First-principles data

Within HISS, an O vacancy near the interface of m-HfO2(001) on a-SiO2 (0.2 Å into the monoclinic HfO2 from interface 1, at a site bonded to 2 Hf + 1 Si) (remark: one site in one model; the defect moves or rebonds away from this site; the same calculation in HSE06 missed its lab check) is found to have an E(+2/0) − E_v, m-HfO2 of 5.19 eV.